Density, by material and method

Rb2PbO3 (Pnma)
- calculated, r²SCAN: 5.79 g/cm³
- calculated, HSE: 5.758 g/cm³
- lab: 5.84 g/cm³ (single crystal, X-ray density, X-ray diffraction)

α-Po
- calculated, r²SCAN: 9.343 g/cm³
- calculated, r2SCAN+rVV10: 9.51 g/cm³
- lab: 9.32 g/cm³ (α, cubic, 293 K)
- lab: 9.24 g/cm³ (293 K)
- lab: 9.2 g/cm³ (cubic, 293 K)
- lab: 9.31 g/cm³ (simple cubic, 298 K)

KCoAu3(CN)6 (P312)
- calculated, r²SCAN: 4.5 g/cm³
- lab: 4.48 g/cm³ (trigonal, single crystal, measured density)

Li4MnSn2Se7 (Cc)
- calculated, r²SCAN: 4.04 g/cm³
- calculated, r2SCAN+rVV10: 4.12 g/cm³
- lab: 4.132 g/cm³ (monoclinic, 100 K, X-ray density)

rhombohedral PbNb2O6 (R3m)
- calculated, r²SCAN: 6.55 g/cm³
- calculated, HSE: 6.49 g/cm³
- calculated, r2SCANh: 6.59 g/cm³
- lab: 6.48 g/cm³ (changbaiite)

wurtzite-stannite Cu2HgGeS4 (Pmn21)
- calculated, r2SCANh: 5.52 g/cm³
- calculated, HSE: 5.435 g/cm³
- calculated, r²SCAN: 5.51 g/cm³
- lab: 5.526 g/cm³ (wurtz-stannite, 300 K, X-ray)
- lab: 5.5185 g/cm³ (high-temperature orthorhombic, calculated from X-ray cell)

rock-salt TaC
- calculated, r²SCAN: 14.43 g/cm³
- calculated, GGA-PBE: 14.28 g/cm³
- calculated, GGA-PBEsol: 14.64 g/cm³
- lab: 14.48 g/cm³ (theoretical (fully dense))
- lab: 14.5 g/cm³ (fcc)

Fe (Im-3m)
- calculated, DFT-LDA: 8.905 g/cm³
- lab: 7.87 g/cm³ (α, bcc, 298 K)
- lab: 7.88 g/cm³ (α (bcc), 293 K)
- lab: 7.86 g/cm³ (bc cubic, 293 K)

delta-NbN
- calculated, DFT-LDA: 8.583 g/cm³
- calculated, GGA-PBEsol: 8.464 g/cm³
- calculated, r²SCAN: 8.27 g/cm³
- lab: 8.47 g/cm³ (fcc)
- lab: 8310 kg/m³, or 8.31 g/cm³ (cubic)
- lab: 8.4 g/cm³ (fcc, 298 K)
- lab: 8.3 g/cm³ (δ, cubic)

CeS (Fm-3m)
- calculated, GGA-PBE: 6.216 g/cm³
- calculated, r²SCAN: 5.84 g/cm³
- calculated, GGA-PBEsol: 6.52 g/cm³
- lab: 5.93 g/cm³ (cubic)
- lab: 5.88 g/cm³ (293 K)
- lab: 5.9 g/cm³ (cubic, 293 K)
- lab: 5.98 g/cm³ (cubic, theoretical density)

Pt3Si (C2/m)
- calculated, revTPSS: 17.53 g/cm³
- calculated, r²SCAN: 17.1 g/cm³
- calculated, GGA-PBEsol: 17.44 g/cm³
- lab: 17.56 g/cm³ (α, low-temperature, GePt3 type)

ramsdellite MnO2
- calculated, r²SCAN: 4.88 g/cm³
- calculated, GGA-PBE: 4.709 g/cm³
- calculated, GGA-PBEsol: 4.921 g/cm³
- lab: 4.83 g/cm³ (ramsdellite, measured specific gravity)
- lab: 4.874 g/cm³ (ramsdellite, from unit cell)
- lab: 4.84 g/cm³ (ramsdellite, calculated from X-ray cell)
- lab: 4.87 g/cm³ (ramsdellite, X-ray density)

MnSiO3 (I41/a)
- calculated, r2SCAN+U: 4.31 g/cm³
- lab: 4.32 g/cm³ (tetragonal garnet)

pyrophanite (MnTiO3)
- calculated, r²SCAN: 4.66 g/cm³
- calculated, GGA-PBE: 4.579 g/cm³
- calculated, HSE: 4.63 g/cm³
- lab: 4.54 g/cm³ (298 K)
- lab: 4.605 g/cm³ (pyrophanite, X-ray density)
- lab: 4.5 g/cm³ (ilmenite)
- lab: 4.55 g/cm³

NaVO3 (Pnma)
- calculated, GGA-PBE: 2.65 g/cm³
- calculated, r²SCAN: 2.78 g/cm³
- lab: 2.92 g/cm³ (β, metamunirite, calculated from unit cell, X-ray)

BaAg2GeSe4 (I222)
- calculated, HSE: 5.63 g/cm³
- calculated, GGA-PBE: 5.51 g/cm³
- calculated, GGA-PBEsol: 5.953 g/cm³
- lab: 5.687 g/cm³ (orthorhombic, X-ray density)
- lab: 5.821 g/cm³ (orthorhombic, X-ray density)